The (001) facet of tungsten nickel boride (WNiB₂) (P2₁/m, no. 11) (no spin) was studied in DFT (r2SCAN), where its surface energy equals 2.46 J m⁻².

Within DFT (r2SCAN), the (0001) facet of potassium lanthanum titanium oxide (KLa₅Ti₅O₁₈) (R3, no. 146) is found to have a surface energy of 0.91 J m⁻².

Within DFT (r2SCAN), the (111) facet of niobium tin antimonide (Nb₆SnSb) (Pm3̄, no. 200) is found to have a surface energy of 2.07 J m⁻².

The (001) facet of magnesium hydride (MgH₂) (I4₁/amd, no. 141) was studied in DFT (r2SCAN), where its surface energy equals 0.52 J m⁻².

Within DFT (PBEsol), Sn₉P₈S(210) surface (I4/mmm, no. 139) is found to have a surface energy of 0.58 J m⁻².

Within DFT (r2SCAN), Nb₆GeSb(100) surface (Pm3̄, no. 200) is found to have a surface energy of 2.09 J m⁻².

B1 potassium iodide(311) surface was studied in r2SCAN+rVV10, where its surface energy equals 0.28 J m⁻². As measured, KI (Fm-3m) has a surface energy of 0.139 J/m² ((001) face, extrapolated to 0 K, cleavage or contact angle).

Within DFT (r2SCAN), the (001) surface of La2Ti2O7 (P21) is found to have a surface energy of 0.67 J m⁻².

Within DFT (r2SCAN), Sn₆As₂P₃S(100) surface (Cmmm, no. 65) (another cut) is found to have a surface energy of 0.38 J m⁻².

The (0001) facet of strontium lanthanum titanium oxide (SrLa₄Ti₄O₁₅) (P3c1, no. 158) was studied in DFT (r2SCAN), where its surface energy equals 0.97 J m⁻².

Within DFT (r2SCAN), the (011) surface of Ho2ScTaO7 (Imma) (another cut) (remark: may be polar) is found to have a surface energy of 1.29 J m⁻².